Calculated properties

## YBiO3 [R-3], (0001) surface, 14.8 Å film
DFT-r2SCAN results
γ_surf: 1.2 J m-2

## TiTe [P4/nmm], neutral C interstitial, 32-atom cell
DFT (LDA) results
electronic density of states near the Fermi level (within about 0.4 eV): 0.793 states/eV per atom

## Ag₁₂CuAu [Cmmm]
DFT-r2SCAN results
density ρ: 10.89 g/cm³
mean nearest-neighbour (NN) spacing: 2.856 angstrom
unit cell dimension a: 4.072 angstrom
b-axis lattice constant: 28.56 angstrom
unit-cell parameter c: 4.076 angstrom
Cu–neighbour distance averaged over the 12 closest atoms: 2.843 angstrom

## LaVO4 [I41/a], neutral O interstitial, 48-atom cell
DFT-r2SCAN results
maximum atomic displacement in the host lattice: 0.772 angstrom

## MgMn₂SnO₆ [R3], substitutional N on the O site (site 1 of 2), 1 of 24 replaced
AK13 results
net spin magnetization integrated over the cell: 31 μ_B
largest local spin magnetic moment μ_spin: 4.379 μ_B

## Cs₃Ag₂Cl₃Br₂ [I4/mmm], (100) face, 7.7 Å thick film
DFT-r2SCAN results
ionization potential (IP): 5.3 eV

## Pb2Cd2SnSe5 [R-3m], (11-20) surface, 4.2 Å film
DFT-PBEsol results
calculated band gap: 1.4 eV

## Ba₂MgO₃ [C2/c], (001) face, 12.5 Å thick film
DFT-HSE06 results
calculated band gap: 3.8 eV

## Mg₃HfAu₄ [P4/mmm], substitutional Cd on the Mg site (site 1 of 2), 1 of 12 replaced
mBEEF results
electronic density of states near the Fermi level (within about 0.4 eV): 0.436 states/eV per atom

## Co2Pt2Ni3 [R3m], (11-20) surface, 5.2 Å film
SevenNet-l3i5 (machine-learned potential) results
γ_surf: 2.0 J m-2

## AlNbO₄ [P2/c], substitutional Zn on the Al site, 1 of 8 replaced
r²SCAN+rVV10 results
calculated largest energy gap near the Fermi level: 3.662 eV
calculated gap between the highest occupied and lowest unoccupied levels: 0.000 eV

## ordered Mg₀.₇₅Zn₀.₂₅CN₂ [R-3m]
PET-OMat-S (machine-learned potential) results
volume per atom: 11 A^3/atom

## SrPd₂Zn [C2/m], neutral vacant Sr site (20-fold site), calculated in a cell of 36 atoms
DFT-PBEsol results
electronic density of states near the Fermi level (within about 0.4 eV): 0.335 states/eV per atom

## MgTiGa₂ [P4/mmm], neutral vacant Ti site, calculated in a cell of 32 atoms
r²SCAN-L results
electronic density of states near the Fermi level (within about 0.4 eV): 0.418 states/eV per atom

## NbPdGe [P-62m], neutral vacant Nb site, 27-atom supercell, referenced to the pure elements
DFT-PBEsol results
defect formation energy: 1.3 eV

## BaPt₂P [I4₁/amd], substitutional Te on the P site, 1 of 8 replaced
DFT-r2SCAN results
ΔE_sub: 0.6 eV